compound, case, functional, remark, closest O(ads)–Mo(surf) contact [angstrom]
"adsorbed O atom on (CH3)3CN-precovered Mo(321), (CH3)3CN precoverage 3.0 × 10¹⁴ cm⁻²", slab area 1.67 × 10⁻¹⁴ cm² per cell, rev-vdW-DF2, the layer has a lower arrangement that the search missed; the search may have missed a lower arrangement of the layer, 1.97